DFT results

Crystal, Space group, Method, Volume [Å³ per atom]
zinc-blende GaSb, F-43m, PBE, 30.0